First-principles data

Hf₃TaZn₂ in P4/mmm, tetragonal by r²SCAN -> elastic stiffness constant C11 155 GPa, elastic stiffness constant C12 126 GPa, elastic stiffness constant C13 117 GPa, elastic stiffness constant C33 146 GPa, elastic stiffness constant C44 96.2 GPa, elastic stiffness constant C66 65.1 GPa
YCo₄ in I4/mmm, tetragonal by r²SCAN -> Y 4d partial density of states at the Fermi level per eV per Y atom 0.37, Co 3d partial density of states at the Fermi level per eV per Co atom 0.60
La₄Co₃RuO₁₂ in P-1, triclinic by r²SCAN+U -> calculated direct gap E_g^dir 1.11 eV
NbMoRh6 in P4/mmm by r²SCAN -> plasma frequency 5.20 eV, √⟨v_F²⟩ 5.11 ×10⁵ m/s, λ × ρ_0 9.88 ×10⁻¹⁶ Ω m², minimum plasma frequency 4.90 eV, max. plasma freq. 5.35 eV, resistivity–mean free path product along the best axis 9.41 ×10⁻¹⁶ Ω m²
CaNiOs₂O₈ in Cmmm, orthorhombic by HSE -> largest sphere-integrated Ni moment magnitude 1.71 Bohr magnetons
NiRuAs in F-43m by r²SCAN -> average Bader volume of Ni 11.8 Å3, average Bader volume of Ru 16.7 Å3, average Bader volume of As 14.3 Å3
Ta₂Be₁₇ in R-3m, rhombohedral by r²SCAN -> absorptive part of the interband relative permittivity at 0.5 eV 31, absorptive part of the interband relative permittivity at 0.75 eV 37, absorptive part of the interband relative permittivity at 1 eV 35, absorptive part of the interband relative permittivity at 1.25 eV 29, absorptive part of the interband relative permittivity at 1.5 eV 24, absorptive part of the interband relative permittivity at 2 eV 17
phenacite-type Li₂MoO₄ by r²SCAN -> shear modulus μ 18.2 GPa, elastic modulus (E) 48.4 GPa, Poisson ratio (ν) 0.33, ρ_calc 3.07 g cm⁻³, K 47.0 GPa, A_U 0.42; vs experimental value: density = 3.03 g/cm³ (single crystal)
Sr₂AgAl₃ in Cm, monoclinic by r²SCAN -> average interband ε₂ between 800 and 2500 nm 27
SiO₂ in Cmc2₁, orthorhombic by r²SCAN -> average Bader volume of Si 2.7 Å3, average Bader volume of O 18.8 Å3
C8H15Cl3N2O4 in P21 by r²SCAN+rVV10 -> nitrogen 2p occupation number per atom 4.0, N 2p-band center vs. VBM (occupied states) -6.83 eV, chlorine 3p occupation number per atom 5.0, Cl 3p-band center vs. VBM (occupied states) -2.57 eV
Tl₂AcNpSe₄ in P2/m, monoclinic by r²SCAN+rVV10 -> electron DOS mass m_de 2.7 m_0, effective DOS N_c (T = 300 K) 1.1e+20 per cm³, spacing of the two lowest conduction bands in the spin channel of the CBM 0.03 eV, effective mass of a hole (m*_h) 0.78 m_0, valence band DOS mass 1.9 m_0, effective DOS N_v (T = 300 K) 6.5e+19 per cm³
Cs₃ErSc₂Te₆ in C2/m, monoclinic by r²SCAN+rVV10 -> EFG V_zz (Sc) 0.073 ×10²¹ V/m², quadrupole asymmetry parameter for scandium 0.73, magnitude of the Sc quadrupole coupling constant 0.386 MHz, max. NQR freq. (Sc) 0.078 MHz
Cu(NO₃)₂·6H₂O in P-1, triclinic by r²SCAN+U+rVV10 -> Bader partial charge averaged over N sites 0.90 e, Bader partial charge averaged over H sites 0.64 e, Bader partial charge averaged over Cu sites 1.35 e, Bader partial charge averaged over O sites -0.90 e
K₂HgMnCl₆ in P-1, triclinic by HSE -> calculated direct gap E_g^dir 2.37 eV, calculated E_g (with SOC) 2.36 eV
Mg2SeS in R-3m by r²SCAN -> hole eff. mass (ab plane) 0.59 m_0, m_h* along c 4.9 m_0
Sc6Ag5In in Cmmm by r²SCAN -> CIE 1976 lightness 69, CIELAB a* (+ red, − green) 3, b* 0.00, chroma (C*_ab) 3
TaPd₄Cu₅ in P-1, triclinic by r²SCAN -> Bader partial charge averaged over Ta sites 1.48 e, Bader partial charge averaged over Pd sites -0.46 e, Bader partial charge averaged over Cu sites 0.07 e
MnPd₂Te₃ in C2/m, monoclinic by r²SCAN -> Bader partial charge averaged over Mn sites 0.92 e, Bader partial charge averaged over Pd sites -0.23 e, Bader partial charge averaged over Te sites -0.15 e
V₁₂CuGa₃ in Pmmm, orthorhombic by r²SCAN -> V–V nearest-neighbor distance 2.32 angstrom, minimum vanadium–copper bond distance d_min 2.65 angstrom, minimum vanadium–gallium bond distance d_min 2.66 angstrom
NaLiInF5 in C2/c by r²SCAN -> magnitude of the Li quadrupole coupling constant 0.050 MHz, max. NQR freq. (Li) 0.027 MHz, EFG V_zz (In) 7.49 ×10²¹ V/m², quadrupole asymmetry parameter for indium 0.73, magnitude of the In quadrupole coupling constant 140 MHz, max. NQR freq. (In) 22.3 MHz
La₂RuGa₂ in C2/m, monoclinic by r²SCAN -> lanthanum 5d occupation number per atom 2.2, DOS-weighted average of E − E_F over occupied La 5d states -1.93 eV, lanthanum 4f occupation number per atom 0.2, DOS-weighted average of E − E_F over occupied La 4f states -1.34 eV, ruthenium 4d occupation number per atom 7.4, DOS-weighted average of E − E_F over occupied Ru 4d states -1.93 eV
Zr₃Sn₂Se₈ in C2/m, monoclinic by r²SCAN+rVV10 -> average Bader volume of Zr 13.6 Å3, average Bader volume of Sn 24.9 Å3, average Bader volume of Se 33.5 Å3
Mg6Se5S in C2/m by r²SCAN -> E(VB) − E(VB−1) 0.00 eV
ZrAu₂Al₂ in P4/nmm, tetragonal by r²SCAN -> plasma frequency 4.42 eV, √⟨v_F²⟩ 6.11 ×10⁵ m/s, λ × ρ_0 16.6 ×10⁻¹⁶ Ω m², minimum plasma frequency 3.82 eV, max. plasma freq. 4.70 eV, resistivity–mean free path product along the best axis 15.2 ×10⁻¹⁶ Ω m²
Hf₅ZrN₆ in C2/m, monoclinic by r²SCAN -> elastic stiffness constant C11 486 GPa, elastic stiffness constant C12 155 GPa, elastic stiffness constant C13 193 GPa, elastic stiffness constant C22 487 GPa, elastic stiffness constant C23 192 GPa, elastic stiffness constant C33 449 GPa
CsGe in I4₁/acd, tetragonal by r²SCAN -> cesium 5p occupation number per atom 5.9, Cs 5p-band center vs. VBM (occupied states) -9.86 eV, germanium 4s occupation number per atom 1.6, Ge 4s-band center vs. VBM (occupied states) -6.85 eV, germanium 4p occupation number per atom 3.0, Ge 4p-band center vs. VBM (occupied states) -1.42 eV
Ba₂Rh₃Bi₅ in Ibam, orthorhombic by r²SCAN+rVV10 -> bismuth 6p occupation number per atom 3.5, DOS-weighted average of E − E_F over occupied Bi 6p states -3.18 eV
C₆H₁₁O₅N in P1, triclinic by r²SCAN+rVV10 -> m_e* at 17° from [1−10] 3.5 m_0, m_e* at 12° from [10−1] 6.0 m_0, m_e* at 16° from [111] 17 m_0
Hf2PdPt3 in Pmc21 by r²SCAN -> electronic DOS at the Fermi energy 0.30 per eV per atom
Pt₂CuZn in Fm-3m, cubic by r²SCAN -> Bader partial charge averaged over Pt sites -0.54 e, Bader partial charge averaged over Cu sites 0.38 e, Bader partial charge averaged over Zn sites 0.69 e
LaAgInGa₂ in I-4m2, tetragonal by r²SCAN -> enthalpy of formation -0.56 eV atom⁻¹